First-principles data

- F_O in a stack of (010)-oriented m-HfO2 between (001)-oriented TiN electrodes with an O excess of 7.5 nm⁻², N = 9.4×10¹³ cm⁻², 1.6 Å from the electrode's outermost plane at interface 1, site with 1 Hf and 1 Ti bonds: DFT-PBEsol (remark: one site in one model) defect-induced gain in Bader electrons of the electrode 0.31, Bader charge of the F atom -0.74 e